First-principles data

With LDA, we obtain for polar orthorhombic (Pca21) HfO2 with La on 6.25% of the cation sites and H on 3.12% of the anion sites (no applied stress, one quasirandom Hf30La2O62H2 supercell, single-domain homogeneous reversal, Pbcm-mediated, O crossing from one side of the cation planes to the other) (remark: not checked against measurements) a polarization reversal barrier of 155.0 meV per formula unit, an E_reversed − E_initial (dopants fixed in place) of -0.1 meV per formula unit and a spontaneous polarization Ps (half the switched charge along c) of 66.2 μC cm⁻². Calculations on vacancy-compensated Zn-doped Pca2₁ Hf0.5Zr0.5O2, Zn on 3.12% of cation sites and vacancies on 1.56% of O sites ((001) thin film, 0% epitaxial strain, one Zr16Hf15ZnO63 SQS supercell, lowest unconstrained path found for ferroelectric switching of 32 f.u.) with r2SCAN+rVV10 (remark: not checked against measurements; the path passes a structure below both polar states) yield a polarization reversal barrier of 34.6 meV per formula unit. With HSE06 on r2SCAN+rVV10 geometries, we obtain for cadmium-doped wurtzite ZnO (8.33% of cation sites) ((0001) layer under equibiaxial strain of -3%, one Zn44Cd4O48 special quasi-random cell, domain-wall-free polarity inversion through the h-BN-like layered structure) (remark: not checked against measurements) a polarization reversal barrier of 380.9 meV per formula unit. With r²SCAN, we obtain for polar orthorhombic (Pca21) Hf0.5Zr0.5O2 with Ba on 3.12% of the cation sites and compensating vacancies on 1.56% of the O sites ((001) film at +1% biaxial strain, one quasi-random Zr16Hf15BaO63 cell, lowest unconstrained path found for polarization reversal in 32 formula units) (remark: not checked against measurements; the path passes a structure below both polar states) a polarization reversal barrier of 29.7 meV per formula unit.